DFT results

At the RPBE//rev-vdW-DF2 level, the reaction AlH2(iPr-amd)* → AlH(iPr-amd)* + H* on Al/Cu-terminated η2-CuAl(001) (axes b < c < a) (iPr-amd: N,N'-diisopropylacetamidinate) (remark: this method puts whole depositions too far uphill) shows a reaction energy (each species adsorbed separately) of 0.32 eV. According to PBE0-D3(BJ) on r2SCAN+rVV10 geometries, the reaction Si-H + NH3 → Si-NH2 + H2 of one molecule with one Si-H bond in a-Si:H with 10 at.% H (H12Si108 model) (cleaving one typical 1.5 Å bond, attacked Si center with r_Si–H = 1.50 Å and r_Si–Si = 2.30/2.32/2.32 Å, leaving H coordinated by 1 Si) (remark: the same calculation in r2SCAN+rVV10 missed its lab check on reaction energies; a learned potential made the glass; some cells of the glass have a lower form) has a reaction energy (from the free gas and the empty glass, with the by-product removed to the gas, negative if favourable) of -0.22 eV. According to rev-vdW-DF2 on r2SCAN+rVV10 geometries, the reaction P-O + HBr → P-Br + H-O of one molecule with one P-O bond in borophosphosilicate glass (BPSG) with 3 B and 2 P atoms per 14 Si atoms (Si28B6P4O75 cell) (for cleavage of one typical 1.56 Å bond between the P under attack (bound to 4 O) and the departing O (bound to 1 P and 1 Si, bond angle 143°)) (remark: the same calculation in r2SCAN+rVV10 missed its lab check on reaction energies; the glass is a bond-switching model; other bonds change too; includes a lasting rearrangement of the glass) has a reaction energy (from the free gas and the empty glass, negative if favourable) of 1.09 eV. At the r2SCAN+rVV10//rev-vdW-DF2 level, the reaction Pt(C2H4)F5* → PtF5* + C2H4* on Pt(111) (remark: this method puts whole depositions too far uphill) shows a reaction energy (each species adsorbed separately) of -0.62 eV. According to r2SCAN+rVV10, the reaction La-O + NH3 → La-NH2 + H-O of one molecule with one La-O bond in La2Hf2O7 in the amorphous state (d(La–O) = 2.41 Å, site selected for a low-lying TS and product, La attacked (6 O neighbours), O leaving (1 Hf + 2 La, at 86° and 117° to the bond)) (remark: this method missed its lab check on reaction energies; a learned potential made the glass; other bonds change too; the search is unsure in glasses with a metal; the energy may include a settling of the glass) has a reaction energy (from the free gas and the empty glass, negative if favourable) of -0.21 eV. According to RPBE//rev-vdW-DF2, CH3C(CH2)OH* dissociation to CH3C(CH)OH* + H* on the RuAl(110) surface exposing both Al and Ru (remark: not checked against measurements) has a reaction energy (each species adsorbed separately) of -0.37 eV. According to r2SCAN+rVV10, the reaction SiH2Cl* → SiH2* + Cl* (decomposition of an adsorbed fragment; the group's Cl moves to a surface Ge atom that is three or more bonds from its site, and its Si atom bonds to a surface Ge atom that is two bonds from its site) at the two atoms of one dimer (Ge-SiH2Cl and Ge-Cl) on otherwise clean Ge(001)-2×1 with an in-plane strain of −3.0% (in-plane supercell area 2.41 nm²) (remark: not checked against measurements; a state with two lone dangling bonds may have a lower, spin-polarized form; other bonds change too; the reference surface relaxed to a lower form) has a reaction energy of 0.50 eV. At the r2SCAN+rVV10//rev-vdW-DF2 level, CC(O)CO(ads) → CC(C)O(ads) + O(ads) on the Ir(100) surface (remark: not checked against measurements) shows a reaction energy (each species adsorbed separately) of 0.26 eV. At the r2SCAN+rVV10//rev-vdW-DF2 level, scission of surface-bound CH3N(CH3)CH2CH2NCH2 into surface-bound CH3N(CH3)CH2CH2N and CH2 on the Co/Si termination of CoSi2(110) (remark: not checked against measurements) shows a reaction energy (each species adsorbed separately) of -0.98 eV. At the optB88-vdW//rev-vdW-DF2 level, the reaction Al(CH3)3Cl* → Al(CH3)2Cl* + CH3* on Ni(111) (remark: this method puts whole depositions too far uphill; a bond is so stretched that an adsorbate may be little more than its pieces; a pose with a barely broken bond is lower) shows a reaction energy (each species adsorbed separately) of -0.31 eV. According to r2SCAN+rVV10, the reaction OMe* + H* → MeOH (ligand's removal by adsorbed hydrogen; following MeOH → OMe* + H*) on adsorbate-free Al(111) (in-plane supercell area 1.10 nm²) (remark: not checked against measurements) has a reaction energy (to the separated products) of 1.05 eV, a reaction energy (to the adsorbed products, before desorption) of 0.49 eV and a desorption energy of the gaseous product of 0.56 eV. At the r2SCAN+rVV10 level, the reaction Si-C + HCl → Si-Cl + H-C of one molecule with one Si-C bond in amorphous SiOC (9 at.% C, no H, modeled as Si42C10O64) (attack at Si with 2 O and 2 C nearest neighbors, breaking a typical 1.89 Å bond to C, which has 4 Si neighbors and bond angles of 84°, 103° and 112° with that bond) (remark: this method missed its lab check on reaction energies; the glass is a bond-switching model; other bonds change too) shows a reaction energy (from the free gas and the empty glass, negative if favourable) of 1.91 eV. At the r2SCAN+rVV10//rev-vdW-DF2 level, the reaction I2* → 2 I* on Al-terminated D023-ZrAl3(110) (remark: not checked against measurements) shows a reaction energy (each species adsorbed separately) of -2.65 eV. At the r2SCAN+rVV10//rev-vdW-DF2 level, the elementary step *HCO → *CH + *O on the Si/Ti-terminated (131) facet of TiSi2 (C54 structure, a < b < c) (remark: not checked against measurements) shows a reaction energy (each species adsorbed separately) of -1.76 eV. According to HSE06-D3(BJ)//r2SCAN+rVV10, the etch step HF(g) → F (on 1 Ti) + H (on 1 O), with the surface's Ti-O parted (HF splitting its H-F bond, starting over Ti and O) on pristine (001) facet of anatase TiO2 (1.28 nm² slab cell) (remark: not checked against measurements; the surface is metastable, as it has a lower form) has a reaction energy (from the separated reactants to the product) of -2.69 eV. At the rev-vdW-DF2 level, the reaction Rh(acac)(CO)* → Rh(acac)* + CO* on Rh(100) (acac: acetylacetonate) (remark: this method puts whole depositions too far uphill) shows a reaction energy (each species adsorbed separately) of 0.16 eV. At the RPBE//r2SCAN+rVV10 level, the reaction N-GaMe2* + NH3 + NH3 → N-GaMe(NH2)* + CH4 + NH3 (co-reactant's ligand exchange; following N-H* + GaMe3 → N-GaMe2* + CH4; the grafted Ga is bonded to one N and one NH2 of the surface) on β-phase Si3N4(0001) at coverages of 6.0 NH2 nm⁻² and 6.0 NH nm⁻² (A_cell = 1.50 nm²) (remark: not checked against measurements; other bonds change too) shows a reaction energy (from the separated reactants to the separated products) of -1.16 eV and a desorption energy of both gaseous products of -0.45 eV. According to HSE06-D3(BJ)//r2SCAN+rVV10, the ligand transfer Cl* + BBr3 → Br* + BClBr2, which hands Br to a top Cu atom (originally bonded to 3 Cl) on CuCl(110) (1.60 nm² cell) (remark: not checked against measurements; the ligand ends on another atom; the whole slab distorted, so it may not be the real surface) has a reaction energy (from the separated reactants to the separated products) of -0.19 eV. At the rev-vdW-DF2 level, the reaction Al(CH3CH(CH2)CH3)(MeCp)* → Al(CH3CH(CH2)CH3)* + (MeCp)* on Al/Sc-terminated Al3Sc(111) (remark: this method puts whole depositions too far uphill) shows a reaction energy (each species adsorbed separately) of -0.89 eV. At the r2SCAN+rVV10 level, the reaction CH3* + H* → CH4(g) (recombinative desorption) at two neighbouring rebonded atoms at a step's foot (Ge-CH3 and Ge-H) on rebonded SB step model of otherwise clean Si(001)-(2 × 1) (in-plane supercell area 4.73 nm²) (remark: not checked against measurements; a structure isn't fully relaxed; other bonds change too; the steps were kept buckled, though a level form with spins is lower in some methods) shows a reaction energy (to the separated products) of 1.13 eV and a desorption energy of the gaseous product of 0.02 eV. At the rev-vdW-DF2 level, Si2H6* splitting into 2 SiH3* on Si-terminated Mo3Si(110) precovered with 17.7 F per nm² (slab cell with a surface area of 1.35 nm²) (remark: not checked against measurements; the surface itself rearranges; it may split as it lands; the layer rearranges into a higher form than its reference, and a lower one may exist) shows a reaction energy (each species adsorbed separately) of 3.04 eV. At the optB88-vdW//rev-vdW-DF2 level, the surface step H2* → 2 H* over Si-terminated NiSi2(111) carrying 13.0 Si per nm² (slab cell with a surface area of 1.15 nm²) (remark: not checked against measurements) shows a reaction energy (each species adsorbed separately) of -0.61 eV. According to rev-vdW-DF2, Si3H8* → SiH3SiHSiH3* + H* on Si-terminated HfSi(210) (b < c < a) (remark: not checked against measurements; an adsorbate has partly split) has a reaction energy (each species adsorbed separately) of -0.06 eV. According to optB88-vdW//rev-vdW-DF2, the reaction Mo((CH3)3CN)2(N(CH3)2)2(NH3)* → Mo((CH3)3CN)2(N(CH3)2)2(NH2)* + H* on Mo/N-terminated β-Mo2N(001) (remark: this method puts whole depositions too far uphill; the program warned about an electronic state) has a reaction energy (each species adsorbed separately) of 0.08 eV. At the optB88-vdW//rev-vdW-DF2 level, the reaction SiH3CH3* → SiH2CH3* + H* on Si-terminated MnP-type RhSi(011) (axes b < a < c) precovered with 4.4 CH2CHCH2 per nm² (1.58 nm² cell) (remark: not checked against measurements) shows a reaction energy (each species adsorbed separately) of -0.21 eV. At the optB88-vdW//rev-vdW-DF2 level, H atom transfer from adsorbed AlH2F to the Al-terminated Ni2Al3(10-11) surface, leaving AlHF* (remark: this method puts whole depositions too far uphill) shows a reaction energy (each species adsorbed separately) of 0.14 eV. According to optB88-vdW//rev-vdW-DF2, the reaction Hf(N(CH3)2)4(NH2)* → Hf(N(CH3)2)3(NH2)* + N(CH3)2* on Hf/N-terminated HfN(100) (remark: this method puts whole depositions too far uphill) has a reaction energy (each species adsorbed separately) of -0.41 eV. At the r2SCAN+rVV10//rev-vdW-DF2 level, HI(ads) → H(ads) + I(ads) over Ru(0001) at 2.0 nm⁻² CH2CHCHCH2 precoverage (slab cell with a surface area of 1.02 nm²) (remark: not checked against measurements) shows a reaction energy (each species adsorbed separately) of -2.62 eV. At the rev-vdW-DF2 level, the reaction Si3H8* → SiH3SiH2* + SiH3* on Si-terminated PtSi(011) (axes b < a < c) precovered with 3.8 CH2CHCH2 per nm² (1.58 nm² cell) (remark: not checked against measurements) shows a reaction energy (each species adsorbed separately) of -0.77 eV. According to r2SCAN+rVV10, the reaction Na-O + NH3 → Na-NH2 + H-O of one molecule with one Na-O bond in Na2Si2O5 in the amorphous state (for one 2.27 Å bond chosen for a low-energy transition state, attacked Na bonded to 4 O, leaving O bonded to 1 Si and 3 Na at 88°, 120° and 139° to that bond) (remark: this method missed its lab check on reaction energies; a learned potential made the glass; other bonds change too; the search is unsure in glasses with a metal; includes a lasting rearrangement of the glass) has a reaction energy (from the free gas and the empty glass, negative if favourable) of 0.14 eV. At the RPBE//rev-vdW-DF2 level, NH3* dissociation into NH2* + H* on the Mo(110) surface at an acac coverage of 1.7 nm⁻² (1.75 nm² cell, acac: acetylacetonate) (remark: not checked against measurements; the search may have missed a lower arrangement of the layer) shows a reaction energy (each species adsorbed separately) of -0.93 eV. According to r2SCAN+rVV10, the etch step *ZrF3 + HF(g) → *ZrF3-F + H (on 1 F) (HF splitting its H-F bond; once the site has reacted with 3 HF) on pristine (001) facet of monoclinic-phase ZrO2 (A_cell = 1.07 nm²) (remark: not checked against measurements; other bonds change too; the product isn't quite the equation's; the surface is metastable, as it has a lower form) has a reaction energy (from the separated reactants to the product) of -0.46 eV.